First-principles data

PBEsol predicts that hexagonal Co (cobalt) (P6₃/mmc, no. 194) (under a constant hydrostatic tension of 2 GPa, in tension along [0001], other stresses relaxed, stress and strain counted from the hydrostatic state) (remark: past the first instability in PBEsol) has a relative change in volume ΔV/V0 under 12.5% tensile strain of 8.3 %, a relative change in volume ΔV/V0 under 15% tensile strain of 10.1 %, a relative change in volume ΔV/V0 under 17.5% tensile strain of 12.0 %, a relative change in volume ΔV/V0 under 20% tensile strain of 13.8 %, a relative change in volume ΔV/V0 under 22.5% tensile strain of 15.6 % and a relative change in volume ΔV/V0 under 25% tensile strain of 17.5 %.

r2SCAN predicts that cubic CdTe (cadmium telluride) (F4̄3m, no. 216) (in compression along [110], other stresses relaxed) (remark: past the first instability in r2SCAN) has a ΔV/V0 at a compressive strain of 24% of -11.1 %.

r2SCAN predicts that a periodically ordered alloy containing 1 Be_Ru per 16 Ru lattice sites in Ru (ruthenium) (P6₃/mmc, no. 194) (neutral Ru15Be cell of symmetry P-6m2, in tension along [0001], other stresses relaxed) (remark: run without spin, though a magnetic state lies lower at the highest stress) has a relative change in volume ΔV/V0 under 15% tensile strain of 8.4 % and a relative change in volume ΔV/V0 under 17.5% tensile strain of 9.8 %.

r2SCAN gives AlN (F-43m) (in tension along [100], other stresses relaxed) a relative change in volume ΔV/V0 under 15% tensile strain of 6.8 %, a relative change in volume ΔV/V0 under 17.5% tensile strain of 8.4 % and a relative change in volume ΔV/V0 under 20% tensile strain of 10.2 %.

r2SCAN gives an ordered alloy with Pd on 1 of 16 Mo sites in Mo (Im-3m) (neutral Mo15Pd cell of symmetry Pm-3m, in tension along [100], other stresses relaxed) a relative change in volume ΔV/V0 under 12.5% tensile strain of 4.1 % and a relative change in volume ΔV/V0 under 15% tensile strain of 4.3 %.

r2SCAN gives cubic Pt (platinum) (Fm3̄m, no. 225) (in tension along [111], other stresses relaxed) (remark: a lower, probably false magnetic state was set aside) a relative change in volume ΔV/V0 under 1% tensile strain of 0.2 % and a relative change in volume ΔV/V0 under 2.5% tensile strain of 0.6 %.

r2SCAN predicts that a periodically ordered alloy containing 1 Si_W per 16 W lattice sites in W (tungsten) (Im3̄m, no. 229) (neutral W15Si cell of symmetry Pm-3m, in tension along [100], other stresses relaxed) has a relative change in volume ΔV/V0 under 14% tensile strain of 4.2 %, a relative change in volume ΔV/V0 under 15% tensile strain of 4.3 %, a relative change in volume ΔV/V0 under 16.2% tensile strain of 4.3 % and a relative change in volume ΔV/V0 under 17.5% tensile strain of 4.3 %.

r2SCAN predicts that tetragonal TaAl₃ (tantalum trialuminide) (I4/mmm, no. 139) (D022 structure, under a constant hydrostatic pressure of 8 GPa, in tension along [001], other stresses relaxed, stress and strain counted from the hydrostatic state) has a relative change in volume ΔV/V0 under 1% tensile strain of 0.7 %, a relative change in volume ΔV/V0 under 2.5% tensile strain of 1.7 %, a relative change in volume ΔV/V0 under 5% tensile strain of 3.5 %, a relative change in volume ΔV/V0 under 7.5% tensile strain of 5.3 %, a relative change in volume ΔV/V0 under 10% tensile strain of 7.2 % and a relative change in volume ΔV/V0 under 12.5% tensile strain of 9.2 %.

r²SCAN+rVV10 gives trigonal HfS₂ (hafnium disulfide) (P3̄m1, no. 164) (1T polytype, in tension along [2-1-10], other stresses relaxed) (remark: past the first instability in r2SCAN+rVV10) a relative change in volume ΔV/V0 under 25.6% tensile strain of 1.9 %.

r2SCAN gives Be (P63/mmc) (in tension along [10-10], other stresses relaxed) a relative change in volume ΔV/V0 under 1% tensile strain of 0.9 %, a relative change in volume ΔV/V0 under 2.5% tensile strain of 2.3 %, a relative change in volume ΔV/V0 under 5% tensile strain of 4.7 %, a relative change in volume ΔV/V0 under 7.5% tensile strain of 6.9 %, a relative change in volume ΔV/V0 under 10% tensile strain of 9.3 % and a relative change in volume ΔV/V0 under 12.5% tensile strain of 11.5 %.

r2SCAN predicts that cubic ZrC (zirconium carbide) (Fm3̄m, no. 225) (in tension along [110], other stresses relaxed) (remark: past the first instability in r2SCAN) has a relative change in volume ΔV/V0 under 15% tensile strain of 9.4 %, a relative change in volume ΔV/V0 under 17.5% tensile strain of 11.1 %, a relative change in volume ΔV/V0 under 20% tensile strain of 12.8 %, a relative change in volume ΔV/V0 under 22.5% tensile strain of 14.5 %, a relative change in volume ΔV/V0 under 25% tensile strain of 16.2 % and a relative change in volume ΔV/V0 under 27.5% tensile strain of 18.0 %.

r2SCAN predicts that NbN (Fm-3m) (under a constant hydrostatic pressure of 8 GPa, in tension along [111], other stresses relaxed, stress and strain counted from the hydrostatic state) (remark: in r2SCAN the structure is unstable, or nearly so, even before it's strained) has a relative change in volume ΔV/V0 under 11.2% tensile strain of 2.0 %, a relative change in volume ΔV/V0 under 12.5% tensile strain of 2.2 %, a relative change in volume ΔV/V0 under 15% tensile strain of 2.8 %, a relative change in volume ΔV/V0 under 17.5% tensile strain of 3.5 %, a relative change in volume ΔV/V0 under 20% tensile strain of 4.5 % and a relative change in volume ΔV/V0 under 22.5% tensile strain of 5.7 %.